{"compound": "In_5 cluster on the clean TiN(100) surface", "system": "most stable 3D or vertical isomer", "method": "r2SCAN+rVV10", "shortest intracluster In–In distance [Å]": 3.01, "d_min to surface N [Å]": 2.39, "net Bader charge of the cluster [e]": -0.08, "net spin magnetization of the cluster by Hirshfeld partitioning [μ_B]": 0.0, "cluster adhesion energy referenced to the unrelaxed gas-phase cluster in its supported shape (positive means bound) [eV]": 5.38}
{"compound": "a 4-atom In cluster on Cu(100)", "system": "lowest heaped or upright form", "method": "r2SCAN+rVV10", "shortest intracluster In–In distance [Å]": 2.97, "d_min to surface Cu [Å]": 2.50, "net Bader charge of the cluster [e]": 0.72, "net spin magnetization of the cluster by Hirshfeld partitioning [μ_B]": 0.0, "cluster adhesion energy referenced to the unrelaxed gas-phase cluster in its supported shape (positive means bound) [eV]": 7.10}